{"formula": "the gas-phase dissociative electron attachment e⁻ + HO2 → OH + O⁻", "case": "parent molecule: hydroperoxyl radical", "xc": "B2GP-PLYP-D3(BJ)//ωB97X-D3(BJ)", "remark": "not checked against measurements", "0 K thermochemical threshold energy [eV]": 1.26}
{"formula": "the gas-phase dissociative ionization e⁻ + SiCpF3 → SiF3 + Cp⁺ + 2 e⁻", "xc": "B2GP-PLYP-D3(BJ)//ωB97X-D3(BJ)", "remark": "not checked against measurements", "0 K thermochemical threshold energy [eV]": 11.67}
{"formula": "gas-phase dissociative ionization e⁻ + SnCl2(NMe2)2 → SnCl2(NMe2) + NMe2⁺ + 2 e⁻", "xc": "r²SCAN-D4//ωB97X-D3(BJ)", "remark": "not checked against measurements; a ground state's spin is unsure; the ion is taken intact, though it has a lower isomer", "0 K thermochemical threshold energy [eV]": 10.33}
{"formula": "gas-phase ion-pair formation e⁻ + Ge(OH)(dmap) → Ge(dmap)⁺ + OH⁻ + e⁻", "case": "dmap: 1-dimethylamino-2-propoxo", "xc": "r²SCAN-D4//ωB97X-D3(BJ)", "remark": "not checked against measurements", "0 K thermochemical threshold energy [eV]": 7.97}
{"formula": "gas-phase dissociative electron attachment e⁻ + MeCH=NH → CH3CHN⁻ + H", "case": "parent molecule: ethanimine", "xc": "PBE0-D3(BJ)//ωB97X-D3(BJ)", "remark": "not checked against measurements", "0 K thermochemical threshold energy [eV]": 3.17}
{"formula": "the gas-phase dissociative ionization e⁻ + LaI2 → LaI + I⁺ + 2 e⁻", "xc": "B2GP-PLYP-D3(BJ)//ωB97X-D3(BJ)", "remark": "not checked against measurements; includes a large, rough spin-orbit shift; a ground state's spin is unsure", "0 K thermochemical threshold energy [eV]": 14.24}
{"formula": "dissociative electron attachment to gas-phase CH₂Br yielding H⁻ and CHBr", "xc": "PBE0-D3(BJ)//ωB97X-D3(BJ)", "remark": "not checked against measurements; a ground state's spin is unsure", "0 K thermochemical threshold energy [eV]": 3.93}
{"formula": "gas-phase DEA channel Ti(OH) + e⁻ → Ti⁻ + OH", "xc": "CCSD(T)//ωB97X-D3(BJ)", "remark": "not checked against measurements; a ground state's spin is unsure", "0 K thermochemical threshold energy [eV]": 4.46}
{"formula": "gas-phase electron-impact dissociative ionization e + MoOF → MoO⁺ + F + 2e", "xc": "B2GP-PLYP-D3(BJ)//ωB97X-D3(BJ)", "remark": "not checked against measurements; a ground state's spin is unsure", "0 K thermochemical threshold energy [eV]": 13.44}
{"formula": "dissociative electron ionisation of an isolated Te(CF₃)₂ molecule into Te(CF₃)⁺, neutral CF₃ and 2 outgoing electrons", "xc": "B2GP-PLYP-D3(BJ)//ωB97X-D3(BJ)", "remark": "not checked against measurements", "0 K thermochemical threshold energy [eV]": 11.28}
{"formula": "the gas-phase ion-pair formation e⁻ + HfCpCl2 → HfCl2⁺ + Cp⁻ + e⁻", "xc": "B2GP-PLYP-D3(BJ)//ωB97X-D3(BJ)", "remark": "not checked against measurements", "0 K thermochemical threshold energy [eV]": 10.43}
{"formula": "the gas-phase ion-pair formation e⁻ + c-C2H4O → C2H3O⁺ (SMILES [CH]1CO1) + H⁻ + e⁻", "case": "parent molecule: ethylene oxide", "xc": "r²SCAN-D4//ωB97X-D3(BJ)", "remark": "not checked against measurements", "0 K thermochemical threshold energy [eV]": 11.26}